the solution-phase Si-Si bond oxidation of SiH(OH)₂-SiH₃ (Si cluster model, oxidizer: H₂O₂, solvent: water) (3 further explicit waters, etchant at 1 mol/L, multistep oxidation) was studied in r²SCAN-D4/SMD//B3LYP-D4 (remark: this method missed its lab check), where its Gibbs energy change ΔG for forming the prereaction complex from the separated reactants at 25 °C equals 9.7 kJ mol⁻¹, its Gibbs free energy of the first transition state (Si-O bond formation and 3 H transfers) relative to the separated reactants at 25 °C equals 53.8 kJ mol⁻¹, its ΔG(separated reactants → intermediate adduct) at 25 °C equals 34.5 kJ mol⁻¹, its ΔG(TS2) vs. separated reactants (Si–O forming, Si–Si and O–O breaking, 2 H transfers, 25 °C) equals 45.3 kJ mol⁻¹ and its relative free energy of the product complex (PC) at 25 °C, with the sum of the isolated reactants set to zero equals -533.9 kJ mol⁻¹. the aqueous Si(OSiH₃)(NH₂)₂-NHSiH₃ + H₃PO₄ reaction (Si–N cleavage, silicon oxynitride cluster model) (3 further explicit waters, etchant at 1 mol/L, associative path) was studied in r²SCAN-D4/SMD//B3LYP-D4 (remark: this method missed its lab check), where its Gibbs energy change ΔG for forming the prereaction complex from the separated reactants at 25 °C equals -1.5 kJ mol⁻¹, its Gibbs free energy of the first transition state (Si-O bond formation) relative to the separated reactants at 25 °C equals 5.2 kJ mol⁻¹, its relative free energy ΔG of the adduct IM1 at 25 °C (separated reactants taken as zero) equals -31.2 kJ mol⁻¹, its Gibbs free energy change from the isolated reactants to the second transition state (hydrogen transfer) at 25 °C equals -32.1 kJ mol⁻¹, its ΔG(IM2) relative to isolated reactants (adduct, T = 25 °C) equals -60.2 kJ mol⁻¹ and its free energy of the Si–O bond-forming transition state TS3 relative to the isolated reactants at 25 °C equals -36.5 kJ mol⁻¹. the aqueous cleavage of the Ge-N bond of Ge(OH)3-NH2 (a cluster model of the oxidised surface of a nitride of Ge) by acid hydrolysis with H3O⁺ (3 further explicit waters, etchant at 1 mol/L, associative path) was studied in LC-ωPBE-D3(BJ)/SMD//B3LYP-D4 (remark: this method missed its lab check), where its Gibbs energy change ΔG for forming the prereaction complex from the separated reactants at 25 °C equals -6.9 kJ mol⁻¹, its Gibbs free energy of the first transition state (Ge-O bond formation) relative to the separated reactants at 25 °C equals 4.5 kJ mol⁻¹, its relative free energy ΔG of the adduct IM1 at 25 °C (separated reactants taken as zero) equals -20.3 kJ mol⁻¹, its ΔG(IM2) relative to isolated reactants (adduct, T = 25 °C) equals -0.8 kJ mol⁻¹, its G(TS3, Ge-N breaking) − ΣG(isolated reactants) at 25 °C equals 26.8 kJ mol⁻¹ and its relative free energy of the product complex (PC) at 25 °C, with the sum of the isolated reactants set to zero equals -43.9 kJ mol⁻¹. Si nitride Si-N bond cleavage by F⁻ (Si(NH₂)F₂-N(SiH₃)₂ cluster, water as solvent) (3 further explicit waters, etchant at 1 mol/L, associative path) was studied in PBE0-D3(BJ)/SMD//B3LYP-D4 (remark: this method missed its lab check), where its Gibbs energy change ΔG for forming the prereaction complex from the separated reactants at 25 °C equals 27.1 kJ mol⁻¹, its Gibbs free energy of the first transition state (Si-F bond formation) relative to the separated reactants at 25 °C equals 44.6 kJ mol⁻¹, its relative free energy ΔG of the adduct IM1 at 25 °C (separated reactants taken as zero) equals -8.4 kJ mol⁻¹, its Gibbs free energy change from the free reactants to the second transition state (formation of the Si–O bond and 2 hydrogen transfers) at 25 °C equals 50.1 kJ mol⁻¹, its ΔG(IM2) relative to isolated reactants (adduct, T = 25 °C) equals -28.8 kJ mol⁻¹ and its Gibbs free energy change for forming the third intermediate (adduct) from the isolated reactants at 25 °C equals 30.3 kJ mol⁻¹. aqueous-phase scission of the silicon–oxygen bond in Si(OSiH₃)₂(OH)-OSiH₃ (a molecular model for SiO₂) by H₂SO₄ (3 further explicit waters, etchant at 1 mol/L, its parts already together, associative path) was studied in ωB97M-V/SMD//B3LYP-D4 (remark: this method missed its lab check), where its Gibbs energy change ΔG for forming the prereaction complex from the separated reactants at 25 °C equals 25.3 kJ mol⁻¹, its Gibbs free energy of the first transition state (Si-O bond formation and H transfer) relative to the separated reactants at 25 °C equals 68.5 kJ mol⁻¹, its ΔG(separated reactants → intermediate adduct) at 25 °C equals 68.5 kJ mol⁻¹ and its relative free energy of the product complex (PC) at 25 °C, with the sum of the isolated reactants set to zero equals 43.0 kJ mol⁻¹. aqueous-phase Si-N cleavage by HF + H₃PO₄ in Si(NH₂)₃-NHSiH₃ (SiN cluster model) (3 further explicit waters, etchant at 1 mol/L, its parts already together, associative path) was studied in r²SCAN-D4/SMD//B3LYP-D4 (remark: this method missed its lab check), where its Gibbs energy change ΔG for forming the prereaction complex from the separated reactants at 25 °C equals -24.5 kJ mol⁻¹, its relative free energy ΔG of the adduct IM1 at 25 °C (separated reactants taken as zero) equals -91.4 kJ mol⁻¹, its ΔG(IM2) relative to isolated reactants (adduct, T = 25 °C) equals -84.8 kJ mol⁻¹, its free energy of the Si–O bond-forming transition state TS3 relative to the isolated reactants at 25 °C equals -57.3 kJ mol⁻¹, its Gibbs free energy change for forming the third intermediate (adduct) from the isolated reactants at 25 °C equals -102.5 kJ mol⁻¹ and its free energy ΔG of the fourth reaction intermediate referenced to infinitely separated reactants (adduct, 25 °C) equals -134.9 kJ mol⁻¹. Within PBE0-D3(BJ)/SMD//B3LYP-D4, H₃O⁺-mediated Si–O bond hydrolysis in Si(OH)₂F–OSiH₃ (SiO₂ cluster model) in aqueous solution (3 further explicit waters, etchant at 1 mol/L, associative path) (remark: this method missed its lab check; probably too high, as the hydronium must stay beside the bond) is found to have a Gibbs energy change ΔG for forming the prereaction complex from the separated reactants at 25 °C of 25.5 kJ mol⁻¹, a relative free energy ΔG of the adduct IM1 at 25 °C (separated reactants taken as zero) of 60.1 kJ mol⁻¹, a free energy of the second transition state (2 hydrogen transfers) with respect to the isolated reactants at 25 °C of 81.9 kJ mol⁻¹, a ΔG(IM2) relative to isolated reactants (adduct, T = 25 °C) of 76.6 kJ mol⁻¹, a G(TS3, Si-O breaking) − ΣG(isolated reactants) at 25 °C of 80.9 kJ mol⁻¹ and a relative free energy of the product complex (PC) at 25 °C, with the sum of the isolated reactants set to zero of 48.8 kJ mol⁻¹. Within r²SCAN-D4/SMD//B3LYP-D4, the aqueous cleavage of the Si-O bond of Si(OH)3-OSiH3 (a cluster model of SiO2) by HF2⁻ (3 further explicit waters, etchant at 1 mol/L, associative path) (remark: this method missed its lab check) is found to have a Gibbs energy change ΔG for forming the prereaction complex from the separated reactants at 25 °C of 1.5 kJ mol⁻¹, a Gibbs free energy of the first transition state (Si-F bond formation and H transfer) relative to the separated reactants at 25 °C of 34.6 kJ mol⁻¹, a ΔG(separated reactants → intermediate adduct) at 25 °C of 24.8 kJ mol⁻¹, a Gibbs free energy ΔG at 25 °C of the second transition state, in which the Si–O bond breaks and H is transferred, referenced to infinitely separated reactants of 34.9 kJ mol⁻¹ and a relative free energy of the product complex (PC) at 25 °C, with the sum of the isolated reactants set to zero of -4.6 kJ mol⁻¹. the aqueous cleavage of the Si-Si bond of Si(AsH2)(SiH3)(OH)-SiH3 (a cluster model of silicon with arsenic) by OH⁻ (3 further explicit waters, etchant at 1 mol/L, associative path) was studied in PBE0-D3(BJ)/SMD//B3LYP-D4 (remark: this method missed its lab check), where its Gibbs energy change ΔG for forming the prereaction complex from the separated reactants at 25 °C equals -15.7 kJ mol⁻¹, its Gibbs free energy of the first transition state (Si-O bond formation) relative to the separated reactants at 25 °C equals 45.6 kJ mol⁻¹, its relative free energy ΔG of the adduct IM1 at 25 °C (separated reactants taken as zero) equals 8.3 kJ mol⁻¹, its relative Gibbs energy of TS2 (Si-Si cleavage, 25 °C, separated reactants = 0) equals 32.8 kJ mol⁻¹, its Gibbs free energy of the second intermediate (bond cleaved, new group on the central atom) relative to the separated reactants at 25 °C equals 6.4 kJ mol⁻¹ and its TS3 free energy referenced to the free reactants (H transfer, 25 °C) equals 2.6 kJ mol⁻¹. the rupture of the Si–N linkage upon HF₂⁻ attack on Si(NH₂)₃–NH₂ (a molecular model of silicon nitride) in aqueous media (3 further explicit waters, etchant at 1 mol/L, associative path) was studied in ωB97M-V/C-PCM//B3LYP-D4 (remark: this method missed its lab check), where its Gibbs energy change ΔG for forming the prereaction complex from the separated reactants at 25 °C equals 38.9 kJ mol⁻¹, its Gibbs free energy of the first transition state (Si-F bond formation) relative to the separated reactants at 25 °C equals 51.1 kJ mol⁻¹, its relative free energy ΔG of the adduct IM1 at 25 °C (separated reactants taken as zero) equals -8.5 kJ mol⁻¹, its ΔG(IM2) relative to isolated reactants (adduct, T = 25 °C) equals -8.8 kJ mol⁻¹, its relative free energy of TS2 at 25 °C (Si-N cleavage, separated reactants taken as zero) equals 15.6 kJ mol⁻¹ and its relative free energy of the product complex (PC) at 25 °C, with the sum of the isolated reactants set to zero equals -54.8 kJ mol⁻¹. Within r²SCAN-D4/SMD//B3LYP-D4, the aqueous cleavage of the Si-O bond of SiF3-OB(OH)3⁻ (a cluster model of borosilicate glass) by F⁻ (3 further explicit waters, etchant at 1 mol/L, associative path) (remark: this method missed its lab check; continuum solvation is poor at so high a charge) is found to have a Gibbs energy change ΔG for forming the prereaction complex from the separated reactants at 25 °C of 28.9 kJ mol⁻¹, a Gibbs free energy of the first transition state (Si-F bond formation) relative to the separated reactants at 25 °C of 34.1 kJ mol⁻¹, a relative free energy ΔG of the adduct IM1 at 25 °C (separated reactants taken as zero) of -5.9 kJ mol⁻¹, a relative free energy of TS2 at 25 °C (Si-O bond formation, separated reactants taken as zero) of 25.4 kJ mol⁻¹, a ΔG(IM2) relative to isolated reactants (adduct, T = 25 °C) of 7.2 kJ mol⁻¹ and a relative free energy of TS3 (2 H transfers, 25 °C, isolated reactants = 0) of 29.2 kJ mol⁻¹. hydrolytic Si–Br scission in SiH₃-Br by H₃O⁺ under acidic aqueous conditions (3 further explicit waters, etchant at 1 mol/L, associative path) was studied in LC-ωPBE-D3(BJ)/SMD//B3LYP-D4 (remark: this method missed its lab check; probably too high, as the hydronium must stay beside the bond), where its Gibbs energy change ΔG for forming the prereaction complex from the separated reactants at 25 °C equals 33.2 kJ mol⁻¹, its ΔG(separated reactants → intermediate adduct) at 25 °C equals 47.2 kJ mol⁻¹, its Gibbs free energy ΔG at 25 °C of the second transition state, in which the Si–Br bond breaks and H is transferred, referenced to infinitely separated reactants equals 55.8 kJ mol⁻¹ and its relative free energy of the product complex (PC) at 25 °C, with the sum of the isolated reactants set to zero equals 40.9 kJ mol⁻¹. Si nitride Si-N bond cleavage by F⁻ (Si(OH)₃-NH₂ cluster, water as solvent) (4 further explicit waters, etchant at 1 mol/L, associative path) was studied in PBE0-D3(BJ)/SMD//B3LYP-D4 (remark: this method missed its lab check), where its Gibbs energy change ΔG for forming the prereaction complex from the separated reactants at 25 °C equals 1.7 kJ mol⁻¹, its Gibbs free energy of the first transition state (Si-F bond formation) relative to the separated reactants at 25 °C equals 43.6 kJ mol⁻¹, its relative free energy ΔG of the adduct IM1 at 25 °C (separated reactants taken as zero) equals 27.3 kJ mol⁻¹, its Gibbs free energy change from the isolated reactants to the second transition state (hydrogen transfer) at 25 °C equals 34.6 kJ mol⁻¹, its ΔG(IM2) relative to isolated reactants (adduct, T = 25 °C) equals 14.9 kJ mol⁻¹ and its TS3 free energy referenced to the free reactants (H transfer, 25 °C) equals 15.9 kJ mol⁻¹. Within LC-ωPBE-D3(BJ)/SMD//B3LYP-D4, water-induced Ge–Si bond scission in aqueous Ge(GeH₃)(SiH₃)(OH)-SiH₃ (a molecular model of SiGe) (3 further explicit waters, in pure water, direct path with no adduct) (remark: this method missed its lab check) is found to have a Gibbs energy change ΔG for forming the prereaction complex from the separated reactants at 25 °C of 13.0 kJ mol⁻¹, a relative free energy of the TS (Ge-O formation, Ge-Si cleavage and H transfer, separated reactants = 0, 25 °C) of 175.9 kJ mol⁻¹ and a relative free energy of the product complex (PC) at 25 °C, with the sum of the isolated reactants set to zero of 5.1 kJ mol⁻¹. aqueous Si-N bond scission in Si(NHSiH₃)₃-NH₂ (a cluster representing silicon nitride) by HF in the presence of H₃O⁺ (3 further explicit waters, etchant at 1 mol/L, its parts already together, associative path) was studied in LC-ωPBE-D3(BJ)/SMD//B3LYP-D4 (remark: this method missed its lab check), where its Gibbs energy change ΔG for forming the prereaction complex from the separated reactants at 25 °C equals -33.1 kJ mol⁻¹, its Gibbs free energy of the first transition state (Si-F bond formation and 2 H transfers) relative to the separated reactants at 25 °C equals -4.4 kJ mol⁻¹, its relative free energy ΔG of the adduct IM1 at 25 °C (separated reactants taken as zero) equals -54.2 kJ mol⁻¹, its Gibbs free energy change from the isolated reactants to the second transition state (hydrogen transfer) at 25 °C equals -52.3 kJ mol⁻¹, its ΔG(IM2) relative to isolated reactants (adduct, T = 25 °C) equals -74.7 kJ mol⁻¹ and its G(TS3, Si-N breaking) − ΣG(isolated reactants) at 25 °C equals -28.5 kJ mol⁻¹. Within ωB97M-V/C-PCM//B3LYP-D4, the Si-H cleavage reaction between the HF₂⁻ anion and SiGe in aqueous media (cluster model: Si(GeH₃)₂(OH)-H) (3 further explicit waters, etchant at 1 mol/L, associative path) (remark: this method missed its lab check) is found to have a Gibbs energy change ΔG for forming the prereaction complex from the separated reactants at 25 °C of 24.8 kJ mol⁻¹, a Gibbs free energy of the first transition state (Si-F bond formation) relative to the separated reactants at 25 °C of 46.8 kJ mol⁻¹, a ΔG(separated reactants → intermediate adduct) at 25 °C of 29.1 kJ mol⁻¹, a free-energy change at 25 °C on going from the separated reactants to the second transition state (in which Si–H breaks and 2 H transfers occur) of 73.9 kJ mol⁻¹ and a relative free energy of the product complex (PC) at 25 °C, with the sum of the isolated reactants set to zero of -64.7 kJ mol⁻¹. the aqueous cleavage of the Si-N bond of Si(NH2)3-NH2 (a cluster model of silicon nitride) by acetic acid (3 further explicit waters, etchant at 1 mol/L, associative path) was studied in ωB97M-V/SMD//B3LYP-D4 (remark: this method missed its lab check), where its Gibbs energy change ΔG for forming the prereaction complex from the separated reactants at 25 °C equals 5.6 kJ mol⁻¹, its Gibbs free energy of the first transition state (Si-O bond formation) relative to the separated reactants at 25 °C equals 22.7 kJ mol⁻¹, its ΔG(separated reactants → intermediate adduct) at 25 °C equals -11.8 kJ mol⁻¹, its relative free energy of TS2 at 25 °C (Si-N cleavage, separated reactants taken as zero) equals 4.8 kJ mol⁻¹ and its relative free energy of the product complex (PC) at 25 °C, with the sum of the isolated reactants set to zero equals -60.9 kJ mol⁻¹. Within DLPNO-CCSD(T)/CBS//B3LYP-D4 plus ωB97M-V/SMD solvation, the aqueous cleavage of the B-N bond of B(OH)2-NHB(NH2)2 (a cluster model of boron nitride) by water (3 further explicit waters, in pure water, associative path) (remark: this method missed its lab check) is found to have a Gibbs energy change ΔG for forming the prereaction complex from the separated reactants at 25 °C of 25.5 kJ mol⁻¹, a relative free energy ΔG of the adduct IM1 at 25 °C (separated reactants taken as zero) of 67.5 kJ mol⁻¹, a free energy of the second transition state (3 hydrogen transfers) with respect to the isolated reactants at 25 °C of 101.3 kJ mol⁻¹, a ΔG(IM2) relative to isolated reactants (adduct, T = 25 °C) of 16.1 kJ mol⁻¹, a G(TS3, B-N breaking) − ΣG(isolated reactants) at 25 °C of 28.8 kJ mol⁻¹ and a relative free energy of the product complex (PC) at 25 °C, with the sum of the isolated reactants set to zero of -2.6 kJ mol⁻¹. the aqueous cleavage of the Si-O bond of Si(OH)2-O in the ring Si(OH)2O(Si(OH)2O) (a cluster model of strained SiO2) by HF (3 further explicit waters, etchant at 1 mol/L, associative path) was studied in ωB97M-V/SMD//B3LYP-D4 (remark: this method missed its lab check), where its Gibbs energy change ΔG for forming the prereaction complex from the separated reactants at 25 °C equals 12.8 kJ mol⁻¹, its Gibbs free energy of the first transition state (Si-F bond formation and H transfer) relative to the separated reactants at 25 °C equals 25.2 kJ mol⁻¹, its ΔG(separated reactants → intermediate adduct) at 25 °C equals -18.3 kJ mol⁻¹ and its relative free energy of the product complex (PC) at 25 °C, with the sum of the isolated reactants set to zero equals -93.9 kJ mol⁻¹. oxidative attack by aqueous Br₂ on the Ge–H bond of the Ge model cluster GeH(GeH₃)₂-H (3 further explicit waters, etchant at 1 mol/L) was studied in r²SCAN-D4/SMD//B3LYP-D4 (remark: this method missed its lab check), where its Gibbs energy change ΔG for forming the prereaction complex from the separated reactants at 25 °C equals 23.2 kJ mol⁻¹ and its relative free energy of the product complex (PC) at 25 °C, with the sum of the isolated reactants set to zero equals -201.7 kJ mol⁻¹. the aqueous cleavage of the Ta-O bond of TaO(OH)2-OTaO(OH)2 (a cluster model of Ta2O5) by H2SO4 (3 further explicit waters, etchant at 1 mol/L, its parts already together, a path on which the metal first binds the new group) was studied in PBE0-D3(BJ)/SMD//B3LYP-D4 (remark: this method missed its lab check; includes the metal's uptake of water; the metal may hold too few waters; forms with a further bridge, which can be much lower, were left out), where its Gibbs energy change ΔG for forming the prereaction complex from the separated reactants at 25 °C equals -85.1 kJ mol⁻¹, its Gibbs free energy of the first transition state (Ta-O bond formation and H transfer) relative to the separated reactants at 25 °C equals -71.4 kJ mol⁻¹, its Gibbs free energy at 25 °C of intermediate Int1 (after the metal binds a new ligand other than water, before bond cleavage) referenced to the infinitely separated reactants equals -113.3 kJ mol⁻¹, its Gibbs free energy change from the isolated reactants to the second transition state (hydrogen transfer) at 25 °C equals -78.6 kJ mol⁻¹, its G(INT2) − G(separated reactants) at 25 °C (bond intact, new non-aqua ligand on the metal) equals -81.4 kJ mol⁻¹ and its free energy of intermediate 3 with respect to the isolated reactants at 25 °C (bond not yet cleaved, metal bearing a new group other than water) equals -61.5 kJ mol⁻¹. Within r²SCAN-D4/SMD//B3LYP-D4, the aqueous cleavage of the Ge-O bond of GeCl2(OH)-OGeH3 (a cluster model of GeO2) by HCl (3 further explicit waters, etchant at 1 mol/L, its parts already together, associative path) (remark: this method missed its lab check) is found to have a Gibbs energy change ΔG for forming the prereaction complex from the separated reactants at 25 °C of 10.7 kJ mol⁻¹, a Gibbs free energy of the first transition state (Ge-Cl bond formation) relative to the separated reactants at 25 °C of 31.7 kJ mol⁻¹, a relative free energy ΔG of the adduct IM1 at 25 °C (separated reactants taken as zero) of 27.2 kJ mol⁻¹, a ΔG(IM2) relative to isolated reactants (adduct, T = 25 °C) of 31.8 kJ mol⁻¹, a G(TS3, Ge-O breaking) − ΣG(isolated reactants) at 25 °C of 46.7 kJ mol⁻¹ and a relative free energy of the product complex (PC) at 25 °C, with the sum of the isolated reactants set to zero of 29.4 kJ mol⁻¹. Within r²SCAN-D4/SMD//B3LYP-D4, H₃O⁺-mediated Ga–P bond hydrolysis in Ga(OH)₂(H₂O)–PH₂ (GaP cluster model) in aqueous solution (6 further explicit waters, etchant at 1 mol/L, hydrolysis) (remark: this method missed its lab check; includes the metal's uptake of water; the metal may hold too few waters) is found to have a Gibbs energy change ΔG for forming the prereaction complex from the separated reactants at 25 °C of -37.0 kJ mol⁻¹, a Gibbs energy of the first transition state relative to the separated reactants (2 H transfers, 25 °C) of 15.8 kJ/mol, a free energy of the intermediate with respect to the isolated reactants at 25 °C (bond unbroken, no new group on the metal center except water) of -22.7 kJ mol⁻¹ and a relative free energy of the product complex (PC) at 25 °C, with the sum of the isolated reactants set to zero of -33.7 kJ mol⁻¹. Within LC-ωPBE-D3(BJ)/SMD//B3LYP-D4, the aqueous cleavage of the Si-N bond of Si(NHSiH3)3-NH2 (a cluster model of silicon nitride) by water (helped by NH4⁺) (3 further explicit waters, etchant at 1 mol/L, associative path) (remark: this method missed its lab check) is found to have a Gibbs energy change ΔG for forming the prereaction complex from the separated reactants at 25 °C of 18.6 kJ mol⁻¹, a ΔG(separated reactants → intermediate adduct) at 25 °C of 6.5 kJ mol⁻¹, a relative free energy of TS2 at 25 °C (Si-N cleavage, separated reactants taken as zero) of 12.0 kJ mol⁻¹ and a relative free energy of the product complex (PC) at 25 °C, with the sum of the isolated reactants set to zero of -30.6 kJ mol⁻¹. Within PBE0-D3(BJ)/SMD//B3LYP-D4, the aqueous cleavage of the Si-O bond of Si(CH3)3-OSiH3 (a cluster model of a low-k organosilicate) by H2O2 (keeping its O-O bond) (3 further explicit waters, etchant at 1 mol/L, associative path) (remark: this method missed its lab check) is found to have a Gibbs energy change ΔG for forming the prereaction complex from the separated reactants at 25 °C of 27.6 kJ mol⁻¹, a ΔG(separated reactants → intermediate adduct) at 25 °C of 136.7 kJ mol⁻¹ and a relative free energy of the product complex (PC) at 25 °C, with the sum of the isolated reactants set to zero of 41.8 kJ mol⁻¹. aqueous-phase Si–C scission by F⁻ in the Si(OH)₃-CH(SiH₃)₂ cluster model of SiC or SiCO (3 further explicit waters, etchant at 1 mol/L, associative path) was studied in ωB97M-V/SMD//B3LYP-D4 (remark: this method missed its lab check), where its Gibbs energy change ΔG for forming the prereaction complex from the separated reactants at 25 °C equals 12.7 kJ mol⁻¹, its Gibbs free energy of the first transition state (Si-F bond formation) relative to the separated reactants at 25 °C equals 41.6 kJ mol⁻¹, its ΔG(separated reactants → intermediate adduct) at 25 °C equals 29.9 kJ mol⁻¹, its free energy of the second transition state (Si–C bond breaking and hydrogen transfer) relative to the isolated reactants at 25 °C equals 107.0 kJ mol⁻¹ and its relative free energy of the product complex (PC) at 25 °C, with the sum of the isolated reactants set to zero equals -49.2 kJ mol⁻¹. Si–O bond cleavage in Si(OSiH₃)₃-OH (a cluster model of SiO₂) by HF₂⁻ in aqueous solution (3 further explicit waters, etchant at 1 mol/L, associative path) was studied in r²SCAN-D4/SMD//B3LYP-D4 (remark: this method missed its lab check), where its Gibbs energy change ΔG for forming the prereaction complex from the separated reactants at 25 °C equals 16.0 kJ mol⁻¹, its Gibbs free energy of the first transition state (Si-F bond formation and 2 H transfers) relative to the separated reactants at 25 °C equals 39.8 kJ mol⁻¹, its relative free energy ΔG of the adduct IM1 at 25 °C (separated reactants taken as zero) equals 25.4 kJ mol⁻¹, its free energy of the second transition state (2 hydrogen transfers) with respect to the isolated reactants at 25 °C equals 32.0 kJ mol⁻¹, its ΔG(IM2) relative to isolated reactants (adduct, T = 25 °C) equals 26.3 kJ mol⁻¹ and its G(TS3, Si-O breaking) − ΣG(isolated reactants) at 25 °C equals 43.7 kJ mol⁻¹. Within LC-ωPBE-D3(BJ)/SMD//B3LYP-D4, the aqueous cleavage of the Si-O bond of Si(OSi(OH)3)2F-OSi(OH)3 (a cluster model of SiO2) by acid hydrolysis with H3O⁺ (3 further explicit waters, etchant at 1 mol/L, associative path) (remark: this method missed its lab check; probably too high, as the hydronium must stay beside the bond) is found to have a Gibbs energy change ΔG for forming the prereaction complex from the separated reactants at 25 °C of 26.2 kJ mol⁻¹, a Gibbs free energy of the first transition state (Si-O bond formation) relative to the separated reactants at 25 °C of 83.7 kJ mol⁻¹, a relative free energy ΔG of the adduct IM1 at 25 °C (separated reactants taken as zero) of 77.6 kJ mol⁻¹, a ΔG(IM2) relative to isolated reactants (adduct, T = 25 °C) of 92.1 kJ mol⁻¹ and a relative free energy of the product complex (PC) at 25 °C, with the sum of the isolated reactants set to zero of 53.8 kJ mol⁻¹. the aqueous cleavage of the Si-O bond of Si(OH)3-OB(OH)3⁻ (a cluster model of borosilicate glass) by HF with H3O⁺ (3 further explicit waters, etchant at 1 mol/L, its parts already together, associative path) was studied in ωB97M-V/SMD//B3LYP-D4 (remark: this method missed its lab check), where its Gibbs energy change ΔG for forming the prereaction complex from the separated reactants at 25 °C equals -37.5 kJ mol⁻¹, its Gibbs free energy of the first transition state (Si-F bond formation) relative to the separated reactants at 25 °C equals 12.7 kJ mol⁻¹, its relative free energy ΔG of the adduct IM1 at 25 °C (separated reactants taken as zero) equals 0.6 kJ mol⁻¹, its ΔG(IM2) relative to isolated reactants (adduct, T = 25 °C) equals -16.9 kJ mol⁻¹, its TS3 free energy referenced to the free reactants (H transfer, 25 °C) equals -4.2 kJ mol⁻¹ and its Gibbs free energy change for forming the third intermediate (adduct) from the isolated reactants at 25 °C equals -7.6 kJ mol⁻¹. hydrolytic Si–Cl scission in SiH₃-Cl by H₃O⁺ under acidic aqueous conditions (3 further explicit waters, etchant at 1 mol/L, associative path) was studied in LC-ωPBE-D3(BJ)/SMD//B3LYP-D4 (remark: this method missed its lab check; probably too high, as the hydronium must stay beside the bond), where its Gibbs energy change ΔG for forming the prereaction complex from the separated reactants at 25 °C equals 33.5 kJ mol⁻¹, its ΔG(separated reactants → intermediate adduct) at 25 °C equals 54.0 kJ mol⁻¹, its Gibbs free energy ΔG at 25 °C of the second transition state, in which the Si–Cl bond breaks and H is transferred, referenced to infinitely separated reactants equals 66.7 kJ mol⁻¹ and its relative free energy of the product complex (PC) at 25 °C, with the sum of the isolated reactants set to zero equals 51.4 kJ mol⁻¹. H₃O⁺-mediated Hf–O bond hydrolysis in Hf(OH)₃–OHf(OH)₃ (HfO₂ cluster model) in aqueous solution (no further explicit waters, etchant at 1 mol/L, hydrolysis) was studied in LC-ωPBE-D3(BJ)/SMD//B3LYP-D4 (remark: this method missed its lab check; includes the metal's uptake of water; the metal may hold too few waters; with so few waters the separated reactants lie too high, so the etchant seems too reactive; forms with a further bridge, which can be much lower, were left out), where its Gibbs energy change ΔG for forming the prereaction complex from the separated reactants at 25 °C equals -94.0 kJ mol⁻¹, its G(TS) − ΣG(isolated reactants) for Hf–O bond cleavage at 25 °C equals -30.8 kJ mol⁻¹ and its relative free energy of the product complex (PC) at 25 °C, with the sum of the isolated reactants set to zero equals -34.6 kJ mol⁻¹. Within r²SCAN-D4/SMD//B3LYP-D4, the splitting of SiH₂(OH)-Si(SiH₃)₂GeH₃ (a cluster standing in for SiGe) at its Si-Si bond by HF in water (3 further explicit waters, etchant at 1 mol/L, associative path) (remark: this method missed its lab check) is found to have a Gibbs energy change ΔG for forming the prereaction complex from the separated reactants at 25 °C of 18.6 kJ mol⁻¹, a Gibbs free energy of the first transition state (Si-F bond formation and 2 H transfers) relative to the separated reactants at 25 °C of 49.0 kJ mol⁻¹, a relative free energy ΔG of the adduct IM1 at 25 °C (separated reactants taken as zero) of 44.1 kJ mol⁻¹, a relative Gibbs energy of TS2 (Si-Si cleavage, 25 °C, separated reactants = 0) of 57.4 kJ mol⁻¹, a Gibbs free energy of the second intermediate (bond cleaved, new group on the central atom) relative to the separated reactants at 25 °C of 41.2 kJ mol⁻¹ and a relative free energy of the product complex (PC) at 25 °C, with the sum of the isolated reactants set to zero of -72.7 kJ mol⁻¹.